Calculated properties

Formula & Space group & System & Theory & Result \\
\hline
RbInBr6 & P1, No. 1 & - & DFT (LDA) & calculated band gap E_g 2.08 eV \\
SrZn2Si2N & Fmmm, No. 69 & - & PET-OMat-S (machine-learned potential) & cell volume per atom 17.7 A^3/atom \\
CaMgLa2 & Pmm2 & - & DFT (r2SCAN) & calculated band gap E_g 0.00 eV \\
HfZrN2O & I4mm, No. 107 & +1.5% uniaxial strain along [110] & DFT (PBEsol) & strain energy E_s 2.729 meV atom⁻¹; uniaxial stress σ (positive in tension) 3.416 GPa \\